| Compound | Space group | Method | net spin moment [μB/atom] |
|---|---|---|---|
| Hg2Ti2O(PO4)2 | I4/m | r²SCAN+rVV10 | 0.00 |